Computed values

Calculations on Ca on Ga's site in β-Ga2O3 (C2/m) (charge 0, spin 1/2, on the Ga site with 6 O at a mean 2.00 Å, about C1 symmetry, nucleus: Ca with 6 O at 2.14 to 2.32 Å, part of the defect, 2.32 Å from the atom with the most spin) with r2SCAN on HSE06 geometries (remark: the isotropic part lacks core polarization) yield an isotropic ⁴³Ca hyperfine coupling a of 2.65 MHz and an axial ⁴³Ca hyperfine coupling b (A∥ = a + 2b) of -0.30 MHz.
With PBE0-D3(BJ)/SMD//B3LYP-D4 with no outer waters, we obtain for the solution-phase step [Hf(HPO$_4$)(H$_2$O)$_6$]²⁺ + H$_3$PO$_4$ → [Hf(H$_2$PO$_4$)$_2$(H$_2$O)$_6$]²⁺ (solvent: water) (ligand, in any protonation state: phosphate) (remark: not checked against measurements, and ωB97M-V/SMD's mean absolute error on binding constants is 9.3 log units) a log10 of the equilibrium constant at 25 °C of 7.5.
With r2SCAN, we obtain for interstitial H near the a-La$_2$O$_3$/a-SiO$_2$ interface (distance to interface 2 = 1.6 Å, in a-La$_2$O$_3$, local coordination 1 La + 1 O at q = +1, 4 La at q = -1) (remark: one site in one model; shallow levels aren't counted; includes a wider rearrangement of the stack; its depth differs with its charge) a stable charge with the Fermi level at the VBM of amorphous La2O3 of 1 e and a stable charge with the Fermi level at the CBM of amorphous La2O3 of -1 e.
Calculations on interstitial Fe in a-SiCN:H with 39 at.% H (+2 charge state, Fermi level at the middle of the gap, averaged over supercells using the most stable site in each) with r2SCAN (remark: not checked against measurements; the glass is a bond-switching model; the glass settled further in some cells) yield a solution energy (against bulk Fe) of 4.04 eV and a solution energy (against a free Fe atom) of -0.58 eV.
Calculations on Mo impurity at the coincidence-matched Rh(111)/Ta(110) (bcc) heterointerface (1 solute per 0.75 nm², 6:5 surface unit cell match, twist angle 19.5°, Ta strain -0.4% and -2.4%) with PBEsol (remark: the same calculation in r2SCAN missed its lab check; an idealized interface, with no sites tried inside the Ta; the conductor would break within itself first) yield a Rice-Wang change in the work of separation per solute atom (negative if embrittling) (solute on the Ta fracture surface) of 2.38 eV.
With r2SCAN ΔSCF on r2SCAN+rVV10 geometries, we obtain for a C atom (bonded to H, 2 C and Mg; one of 5 alike) of intact adsorbed MgCp2 on surface-hydroxylated m-ZrO$_2$(-111) (4.5 OH_br/nm²) (0.75 nm⁻² coverage) (remark: not checked against measurements; partly dissociated, with a bond stretched by over 18%; a bond of the surface opens) a core-level C 1s binding-energy shift (relative to C bonded to H, 2 C and Mg in gaseous MgCp2) of -1.87 eV, an initial-state part of the C 1s shift (relative to C bonded to H, 2 C and Mg in gaseous MgCp2) of -0.59 eV and a final-state (screening) part of the C 1s shift (relative to C bonded to H, 2 C and Mg in gaseous MgCp2) of -1.28 eV.
Calculations on an interstitial Pt atom in 4H-SiC (4H structure, charge-neutral defects, mean over crystallographic directions) with HSE06 (partly with r2SCAN force constants) + T-matrix and Boltzmann transport (remark: the same calculation in r2SCAN missed its lab check; rough, as it's largely extrapolated to long waves; from a small supercell, whose images affect the defect strongly) yield a lattice thermal conductivity at 300 K (1e21 defects/cm³) of 26.4 W/(m K).
Calculations on a single Na adatom on bare InAs(110) with r2SCAN+rVV10 yield a distance to the nearest As atom (at its lowest site) of 2.96 Å, a height above the clean surface's outermost atom (at its lowest site) of 1.02 Å, a Bader charge (at its lowest site) of 0.83 e and a magnitude of its Hirshfeld spin moment (at its lowest site) of 0.14 μB.
With PBEsol (partly with r2SCAN force constants) + T-matrix and Boltzmann transport, we obtain for Au substituting for Ge in zinc blende Ge$_{0.5}$Si$_{0.5}$ (F-43m) (modeled as ordered, q = +1 defects at 1E20/cm³, no phonon scattering by electrons or holes) (remark: the same calculation in r2SCAN missed its lab check on dopants that give free carriers; rough, as its electronic state depends on the k-points; the real, disordered material conducts heat much less well; the force constants are rough) a lattice thermal conductivity at 300 K (with only the defect's mass change) of 44.2 W/(m K) and a lattice thermal conductivity at 300 K (with only the defect's force-constant change) of 25.6 W/(m K).
With r2SCAN+rVV10, we obtain for magnesium- and titanium-codoped wurtzite AlN, with 16.7% and 16.7% of cation sites occupied, respectively ((0001) film, +3% biaxial strain, Al$_{32}$Mg$_8$Ti$_8$N$_{48}$ SQS cell, homogeneous polarization switching via the h-BN-like structure) (remark: not checked against measurements) a switching barrier of 68.3 meV per formula unit, an energy of the reversed state relative to the start, with the dopants left in place of -2.0 meV per formula unit and a spontaneous polarization (half the charge switched along c) of 105.5 μC/cm².
Calculations on gaseous AsClBr2 (name: dibromochloroarsine) with binary-encounter-Bethe (BEB) theory on G0W0 levels//ωB97X-D3(BJ) (remark: this method missed its lab check) yield a peak total electron-impact ionization cross section of 15.8 Å².
Calculations on polar orthorhombic (Pca21) Hf$_{0.5}$Zr$_{0.5}$O$_2$ with Ba on 3.12% of the cation sites and compensating vacancies on 1.56% of the O sites ((111) film, -2% biaxial strain, Zr$_{16}$Hf$_{15}$BaO$_{63}$ SQS cell, homogeneous polarization switching with polar and spacer layers interchanged) with HSE06 on r2SCAN+rVV10 geometries (remark: not checked against measurements) yield a switching barrier of 41.5 meV per formula unit.
With r2SCAN ΔSCF, we obtain for an O atom (of a hydroxyl; neighbours Ga at 1.92 Å (which has 4 O), In at 2.15 Å (6 O); H at 0.989 Å; 0.99 Å from the defect) at an O vacancy holding two H (charge +2; as one H on metal and a hydroxyl; the missing O was bonded to 1 In, 1 Ga and 1 Zn; nearest metals Ga at 1.7 Å, In at 2.3 Å, Zn at 2.4 Å, In at 3.3 Å and Zn at 3.4 Å) in amorphous In-Ga-Zn oxide (In:Ga:Zn = 2:1:2) (remark: a learned potential made the glass; without the cell's charged background, about 0.2 eV higher per unit of positive charge) a core-level O 1s binding-energy shift (relative to its element's mean in the defect-free film) of 1.67 eV.
Calculations on Pt substituting for Sc in ordered Sc$_{0.125}$Al$_{0.875}$N (Cm) (ordered phase of the alloy) with G0W0@r2SCAN + r2SCAN relaxation energies (remark: spin-orbit coupling matters here, and is left out; less sure for a partly filled d or f shell; an unsure finite-size correction; the carriers may be the host's own; a charge may not be stable; the host's gap may be too narrow; not converged with the cell's size; not checked against measurements) yield a transition level above valence band (+3/+2) of 0.45 eV.
With rev-vdW-DF2//r2SCAN+rVV10, we obtain for the etch step Br(g) → Br (on the site's own Ge), with none of the surface's bonds parted (the first reaction of Br• near the Ge-Ge dimer bond of (*Ge)2(*GeCl)GeCl) on Ge(100)-(2×1) passivated with one Cl per dimer atom (two per dimer) (1.28 nm² supercell) (remark: not checked against measurements; its electronic state is in doubt; without the halogen atom's spin-orbit coupling) a reaction energy (from the separated reactants to the product) of -1.21 eV.
Calculations on an O atom (neighbours Ga at 1.82 Å (which has 4 O), Ga at 1.93 Å (5 O), In at 2.09 Å (6 O); 2.7 Å from the defect) at an O vacancy holding one H (charge -1; as H on metal; the missing O was bonded to 1 In and 2 Ga; nearest metals Ga at 1.7 Å, Ga at 1.9 Å, In at 1.9 Å, In at 3.2 Å and In at 3.3 Å) in amorphous indium-gallium oxide (2:1 In:Ga) with LAK ΔSCF on r2SCAN geometries (remark: not checked against measurements; a learned potential made the glass; it may ionize in a larger cell; metals trap two of the electrons, and in HSE06 such forms are almost never as stable as charge +1; without the cell's charged background, about 0.2 eV higher per unit of positive charge) yield a core-level O 1s binding-energy shift (relative to its element's mean in the defect-free film) of -0.01 eV.
Calculations on a gain peak (mostly the umbrella of CH3 bonded to C) in the infrared difference spectrum (after less before, reacting groups only, field normal to the surface, 20 cm-1 line width) of the step ZnEt2 → ZnEt* + Et* on Ru(0001) with 0.25 ML of O in hcp hollows, (2×2) (1.0 nm² surface cell) with r2SCAN+rVV10 (remark: such values missed their lab check in r2SCAN+rVV10; the product may have lower forms) yield a harmonic wavenumber of 1398 cm-1.
With HSE06, we obtain for Co on In's site in InAlP2 (P-4m2) (remark: this method missed its lab check on levels) a zero phonon line (electron capture at charge 0) of 1.96 eV, a relaxation energy (electron capture at charge 0) of 0.19 eV, a mean phonon energy (electron capture at charge 0) of 35 meV, a lower bound on the Huang Rhys factor (electron capture at charge 0) of 5.3, a classical barrier to nonradiative capture (electron capture at charge 0) of 4.19 eV and an emission peak if radiative (electron capture at charge 0) of 1.77 eV.
Calculations on gaseous Hf(OH) (name: hydroxohafnium) with binary-encounter-Bethe (BEB) theory on Hartree-Fock orbitals with an ωB97M-V threshold (remark: not checked against measurements; its ionization threshold is unsure) yield a total electron-impact ionization cross section at 8 eV of 0.994 Å², a total electron-impact ionization cross section at 10 eV of 2.42 Å² and a total electron-impact ionization cross section at 12 eV of 3.54 Å².
With PBEsol on r2SCAN geometries, we obtain for vacancy-mediated Be diffusion in TiN (Fm-3m) (Ti-site substitutional–vacancy pair, vacancy also on the Ti site) (remark: not checked against measurements) a solute-vacancy binding energy (positive if they attract) of 0.09 eV.
With rev-vdW-DF2, we obtain for the band of the symmetric C-H stretch of CH3 bonded to Si (3 modes per cell) at the reacting site before the step O-SiMe3* + GaMe3 → O-GaMe2* + SiMe4 (earlier: SiMe3(NMe2) binds at O-H and loses NMe2 as HNMe2) on α-cristobalite SiO2(101) with 4.9 single silanols per nm² (1.6 nm² cell) a mean length of the stretching bonds of 1.103 Å.
Calculations on lithium- and tantalum-codoped wurtzite GaN, with 4.17% and 4.17% of cation sites occupied, respectively (fully relaxed, single Ga$_{44}$Li$_2$Ta$_2$N$_{48}$ SQS) with LDA (remark: not checked against measurements) yield a lattice constant a of 3.168 Å and a lattice constant c of 5.143 Å.
Calculations on layered hexagonal phase of AlN with an yttrium cation fraction of 8.33%, constrained to stay flat (epitaxial constraint: wurtzite-phase (0001), biaxial strain -3%, single quasirandom configuration, Al$_{44}$Y$_4$N$_{48}$) with r2SCAN (remark: not checked against measurements) yield an energy relative to the wurtzite film of 605.8 meV per formula unit.
Calculations on Si$_{i}$ diffusion in theta-Al$_2$O$_3$ (path: the lowest for long-range travel along one line, charge 0) with r2SCAN (remark: not checked against measurements) yield a migration barrier at a hydrostatic volume change of -1.5% of 0.308 eV, a migration barrier at a hydrostatic volume change of +1.5% of 0.352 eV, a migration barrier at -2% biaxial strain in the (001) plane of 0.244 eV, a migration barrier at +2% biaxial strain in the (001) plane of 0.354 eV, a migration barrier at -1% strain under uniaxial stress along [100] of 0.344 eV and a migration barrier at +1% strain under uniaxial stress along [100] of 0.321 eV.
With HSE06 ΔSCF on r2SCAN+rVV10 geometries, we obtain for a surface O atom (bonded to H and 2 Zn; accepting an H bond from O; 0.2 Å above the adsorbate-free surface's top heavy atom) beside the adsorbed product of the step O-H* + InEt3 → O-InEt2* + C2H6 on hydroxylated wurtzite ZnO(0001), with 5.6 bridging OH per nm² (coverage 0.92 per nm²) (remark: its lab check passed, but had no case like this; the slab has an unscreened polarization field; the slab's own field lowers the top's lines by roughly 0.2 eV against the substrate's; the product may have lower forms) a core-level O 1s binding energy (from the vacuum level of the adsorbate-free surface, calibrated to one measured line) of 534.40 eV and a core-level O 1s binding-energy shift (relative to the substrate's own line) of 1.28 eV.
With r2SCAN, we obtain for vacancy-mediated Ga diffusion in Ni$_2$Si (Pnma) (at a Ni lattice site with a paired Ni vacancy, cell axes ordered b < a < c) a Bader charge of Ga (in the lowest state) of 0.45 e, a magnetic moment of Ga (in the lowest state) of 0 μB, a relaxation volume (in the lowest state) of -0.1 Å³, a shortest Ga-Ni distance (in the lowest state) of 2.44 Å and a shortest Ga-Si distance (in the lowest state) of 2.50 Å.
Calculations on the band of the C-C stretch of CH bonded to two C and Ru (mixed with the bend of CH bonded to two C and Ru; the higher in wavenumber of 2 such; 2 modes per cell) at the reacting site after the step N-H* + RuCp2 → N-Ru(C5H5)* + CpH on β-Si$_3$N$_4$(0001) surface terminated with 6.0 NH$_2$ and 6.0 NH per nm² (1.5 nm² surface cell) with HSE06-D3(BJ) (remark: not checked against measurements; the product may have lower forms) yield an infrared intensity (per cell, field normal to the surface) of 1.1 km/mol.
With r2SCAN+rVV10, we obtain for the ligand transfer O* + COF2 → O-COF* + F*, which hands F to a top Ti atom (originally bonded to 5 O) on bare rutile TiO2(110) (1.15 nm² cell) (remark: sensitive to the slab's thickness) a length of the new F-Ti bond in the product of 1.76 Å and a length of the new C-O bond in the product of 1.27 Å.
Calculations on the reaction Nb-O + HF → Nb-F + H-O of one molecule with one Nb-O bond in a-Nb$_2$O$_5$ (arithmetic mean across 3 typical bonds) with PBE0-D3(BJ) on r2SCAN+rVV10 geometries (remark: the same calculation in r2SCAN+rVV10 missed its lab check on reaction energies; a learned potential made the glass; the search is unsure in glasses with a metal; many such bonds gave no path; at some sites the attacked bond doesn't fully break) yield a reaction energy (from the free gas and the empty glass, negative if favourable) of -0.18 eV.
Calculations on Ni on Ce's site in ceria (CeO2) (Fm-3m) with DD-RSH-CAM (remark: this method missed its lab check on levels) yield an emission width at 300 K (electron capture at charge +1) of 0.88 eV.
With r2SCAN+rVV10, we obtain for a C atom (in C2H5Zn; bonded to 3 H and C) of the adsorbed product of the step S-H* + ZnEt2 → S-ZnEt* + C2H6 on zinc-blende ZnS(110), with one H2S for each top Zn, a third of them split into SH and H (coverage 0.82 per nm²) (remark: the surface is metastable, as it has a lower form; the product may have lower forms) a shortest bond length C-H of 1.09 Å, a longest bond length C-H of 1.10 Å, a bond length C-C of 1.53 Å and a height above the adsorbate-free surface's top heavy atom of 3.0 Å.
With PBEsol at r2SCAN's lattice, we obtain for In on Ga's site next to interstitial F in wurtzite GaN (P63mc) (charge -1, Cs symmetry) (remark: further local modes may be missing) a mean distance from F to 3 Ga neighbours (for the defect's F) of 2.015 Å.